Simulation summary

Within GGA-PBEsol, Zn substituting for Cu in Cu2O (space group Pn-3m) (1 in 16) is found to have a substitution energy E_sub of 0.17 eV. Within MACE-MPA-0 (machine-learned potential), Bi1 Pd2 Sb1 (space group P-6m2) is found to have an average volume per atom of 22.2 Å^3/atom. O4 Si1 Sn1 (space group Pmn21) was studied in rigid-ion Morse (force field), where its average volume per atom equals 10.1 Å^3/atom. A (010) film of PtNiSi2 (about 12 Å thick (on the ordered crystal's own axes), with Ir for the outermost Pt) was studied in GGA-PBE, where its electron work function equals 4.77 eV.